CuH2 (space group P42/mnm) was studied in PBE, where its E_f equals 0.28 eV/atom.
Within AM05, delta-HfN is found to have an average DOS within approximately ±0.2 eV of the Fermi level of 0.302 states/eV per atom and an avg. Fermi velocity v_F of 10.95 10⁵ m/s.